Computed values

formula & symmetry & system & method & remark & result \\
\hline
Cu$_{2}$O$_{3}$ & Ia$\bar{3}$, #206 & - & r2SCAN meta-GGA & - & average phonon frequency 341 1/cm; θ$_{D}$ (from mean phonon frequency) 654 K; maximum phonon gap width Δω$_{max}$ 23 1/cm; vibrational energy at 0 K 63.4 meV/atom; constant-volume specific heat capacity at 298 K 0.558 kJ/(kg K) \\
ErZnGa & P6$_{3}$mc, #186 & - & r2SCAN meta-GGA & - & resistivity ρ at 300 K 17.0 micro-ohm cm \\
CaBiO(CO$_{3}$)F & Pcca, #54 & n-type conduction & r2SCAN + SOC & - & absolute Seebeck coefficient S(T = 900 K) at doping level N = 1e+18 cm⁻³ -624 uV/K; absolute Seebeck coefficient S(T = 900 K) at doping level N = 1e+19 cm⁻³ -426 uV/K; absolute Seebeck coefficient S(T = 900 K) at doping level N = 1e+20 cm⁻³ -234 uV/K; absolute Seebeck coefficient S(T = 900 K) at doping level N = 1e+21 cm⁻³ -76 uV/K \\
PdF$_{4}$ & Fdd2, #43 & - & r2SCAN + SOC & The undoped crystal's own electrons and holes change the coefficient by 10 μV/K or more up to 10¹⁹ per cm³ at 900 K, and the second set's often at heavier doping and lower temperature too. Those values hang on the gap, and on giving electrons and holes the same relaxation time. r2SCAN usually makes a gap too narrow. HSE06 gives these bands a gap of 2.97 eV; The holes are so heavy that they may hop rather than move in bands, which the calculation assumes & intrinsic Seebeck coefficient at 600 K -232 uV/K; intrinsic Seebeck coefficient at 900 K -168 uV/K \\
CaMn$_{2}$F$_{6}$ & P4$_{2}$/mnm, #136 & - & r2SCAN+U & - & magnetization M 0.00 μB/atom \\
ZnSiTeO6 & P-31c & at 300 K & r2SCAN meta-GGA & - & phonon frequency below which 50% of the heat is carried for a grain size of 100 nm 99 1/cm; phonon frequency below which 90% of the heat is carried for a grain size of 100 nm 382 1/cm \\
LaCu$_{2}$Si$_{2}$ & I4/mmm, #139 & - & r2SCAN meta-GGA & - & rms displacement of La along c at 298 K 0.076 Å; La RMS displacement ⊥ c at 298 K 0.063 Å; rms displacement of Cu along c at 298 K 0.079 Å; Cu RMS displacement ⊥ c at 298 K 0.096 Å; rms displacement of Si along c at 298 K 0.075 Å; Si RMS displacement ⊥ c at 298 K 0.077 Å \\
Na$_{2}$AuBi & Cmcm, #63 & free holes & r2SCAN + SOC & The undoped crystal's own electrons and holes change the coefficient by 10 μV/K or more up to 10¹⁸ per cm³ at 300 K, up to 10¹⁹ at 600 K and up to 10²⁰ at 900 K, and the second set's often at heavier doping and lower temperature too. Those values hang on the gap, and on giving electrons and holes the same relaxation time. r2SCAN usually makes a gap too narrow. HSE06 gives these bands a gap of 0.39 eV & absolute Seebeck coefficient S(T = 300 K) at doping level N = 1e+18 cm⁻³ 465 uV/K; absolute Seebeck coefficient S(T = 300 K) at doping level N = 1e+19 cm⁻³ 281 uV/K; absolute Seebeck coefficient S(T = 300 K) at doping level N = 1e+20 cm⁻³ 117 uV/K; absolute Seebeck coefficient S(T = 300 K) at doping level N = 1e+21 cm⁻³ 41 uV/K \\